First-principles data

Within HISS, C on Si's site next to interstitial Cu in diamond cubic Si [Fd-3m] (net spin 1 μB at charge 0 and 0 μB at charge -1, in a metastable form at charge 0) (remark: one charge is never the lowest (negative U); the pair isn't bound at some charges; this method missed its lab check) is found to have an E(0/1−) - E_VBM of 0.94 eV and an E_CBM - E(0/1−) of 0.49 eV.